Within r²SCAN, slip by 1/6[112̄] on the (111) plane in SiC in F4̄3m (glide set, p-type, free carriers 2×10²⁰ /cm³) (remark: not checked against measurements) is found to have a unstable stacking fault energy (relaxed only along the normal) of 2928 mJ/m², a fraction of the slip at the energy's maximum (relaxed only along the normal) of 0.5, a greatest restoring stress (relaxed only along the normal) of 51.84 GPa and a fault energy after the whole slip (relaxed only along the normal) of 13.4 mJ/m².

Within r²SCAN, a Zn atom (bonded to 3 O; to 4 O without the defect; 1.74 Å from the defect) at an O vacancy (charge 0; the missing O was bonded to 2 In and 2 Zn; nearest metals Zn at 1.7 Å, In at 1.8 Å, In at 2.0 Å, Zn at 2.4 Å and Zn at 3.1 Å) in amorphous In-Ga-Zn oxide (In:Ga:Zn = 5:1:6) (remark: such values missed their lab check; a learned potential made the glass; the sign means little, as η is near 1) is found to have a quadrupole coupling C_Q of ⁶⁷Zn of 9.9 MHz and a field-gradient asymmetry η of 0.96.

A C atom (bonded to 3 H and S) of intact adsorbed MeSH on clean α-Al₂O₃(0001) slab (adsorbed at a surface density of 0.73 × 10¹⁴ per cm²) was studied in r2SCAN on r2SCAN+rVV10 geometries, where its Bader charge of C (ground state) equals -0.15 e, its Bader charge of C (with the core hole, counting its charge) equals -1.12 e and its adsorbate's gain of Bader electrons with the core hole (which overstates the charge transfer) equals 0.13.

A C atom (bonded to H, 2 C and Mg; one of 8 alike) of intact adsorbed Mg(EtCp)2 on α-cristobalite SiO2(101) with 4.9 single silanols per nm² (coverage 0.61 per nm²) was studied in HSE06 ΔSCF on r2SCAN+rVV10 geometries (remark: its lab check passed, but had no case like this), where its core-level C 1s binding energy (from the vacuum level of the adsorbate-free surface, calibrated to one measured line) equals 288.73 eV.

wurtzite GaN with Sc on 41.7% of the cation sites ((0001) film at -2% biaxial strain, one quasi-random Ga28Sc20N48 cell) was studied in LDA (remark: not checked against measurements), where its longitudinal sound speed along c at open circuit equals 7.26 km/s.

Within rev-vdW-DF2//r2SCAN+rVV10, pyrrole adsorbed on amorphous HfO2 with 6.7 OH per nm² (coverage 0.84 per nm², intact) (remark: not checked against measurements; one small patch, and a learned potential made the glass) is found to have an adsorption energy (negative if bound) of -0.70 eV.

Within HSE, a Hf atom (bonded to 6 O at 2.03 to 2.25 Å; 1.1 Å into the amorphous HfO2 from the interface) in a stack of a-HfO₂ on a-InGa₃Zn₂O₈ (remark: one small model of the interface) is found to have an intrinsic-atomic-orbital (IAO) charge of Hf (ground state) of 1.57 e.

Within ωB97M-V//ωB97X-D3(BJ), the gas-phase dissociative ionization e⁻ + CoCl2(OMe2) → CoCl(OMe2)⁺ + Cl + 2 e⁻ (remark: not checked against measurements) is found to have a thermochemical threshold energy at 0 K of 10.99 eV.

Within ωB97X-D3(BJ), gaseous Si(NH2)(NMe2)3⁺ (doublet, cation of: aminotris(dimethylamino)silane) is found to have a Hirshfeld charge on the Si atom of 0.51 e, a Hirshfeld charge on the amido ligand of -0.03 e, a least positive Hirshfeld charge on one dimethylamido ligand of 0.03 e, a most positive Hirshfeld charge on one dimethylamido ligand of 0.25 e, a Hirshfeld spin population on the Si atom of 0.01 and a Hirshfeld spin population on the amido ligand of 0.00.

Within r2SCAN with semicore states, an In atom (bonded to 5 O at 2.09 to 2.20 Å) in low-density amorphous InGaZnO₄ (5.24 g/cm³) (defect-free, melt-quenched sample 5) (remark: such values missed their lab check, which had only other elements; a learned potential made the glass) is found to have a quadrupole coupling C_Q of ¹¹⁵In of -246 MHz.

Within scalar-relativistic LDA, a two-atom system of uncharged Ne and Ti in free space (lowest-energy state found, with respect to the isolated atoms) (remark: not checked against measurements) is found to have an interaction energy (0.125 Å apart) of 10888.2 eV, an interaction energy (0.15 Å apart) of 7933.6 eV, an interaction energy (0.2 Å apart) of 4559.7 eV, an interaction energy (0.25 Å apart) of 2839.3 eV, an interaction energy (0.3 Å apart) of 1896.3 eV and an interaction energy (0.35 Å apart) of 1341.4 eV.

Within r2SCAN+rVV10, an inhibitor layer of trimethoxy(propyl)silane (bound by Si(nPr)(OMe)3 → SiC5H13O2* + CH3O*) on bare TiN(100) (1.78 nm² cell, 0.6 molecules per nm²) (remark: its electronic state is in doubt) is found to have a fraction of the surface covered by the molecules' van der Waals spheres of 0.35, a diameter of the widest opening of 9.2 Å and a mean height of the molecules' top atoms above the surface of 4.5 Å.